Simulation summary

Q: What does DD-PBE0 on HSE06 geometries give for a vacancy of Si next to interstitial O in diamond cubic Si (Fd-3m) (charge +1, spin 1/2, about C2v symmetry, nucleus: Si with 4 Si at 2.35 Å, 3.86 Å from the atom with the most spin, mean of 2 alike)?
A: The atomic spin population (Voronoi partitioning) is 0.002 electrons.

Task: estimate the PBEsol on HSE06 geometries result for the point defect N_O in polar orthorhombic hafnia (Pca2_1, orthorhombic) (charge 0, spin 1/2, on the O site with 3 Hf at a mean 2.10 Å, about C1 symmetry, nucleus: Hf with 6 O at 2.04 to 2.23 Å and 1 N at 2.18 Å, 2.18 Å from the atom with the most spin) (remark: the electron may be partly the host's own).
Answer: atomic spin population (Voronoi partitioning) -0.004 electrons

Q: What does r2SCAN on HSE06 geometries give for the V_C–H_i complex in 4H-silicon carbide (4H polytype, charge 0, spin 1/2, on the quasi-cubic site of C, about Cs symmetry, nucleus: C with 4 Si at 1.88 to 1.91 Å, 4.82 Å from the atom with the most spin)?
A: The atomic spin population (Voronoi partitioning) is 0.041 electrons.